First-principles data

Task: estimate the r2SCAN-D4//ωB97X-D3(BJ) result for Cl atom loss from gaseous CuCl(NH2) to form Cu(NH2) (remark: not checked against measurements; the double hybrid and the other functionals disagree).
Answer: BDE(0 K) 4.00 eV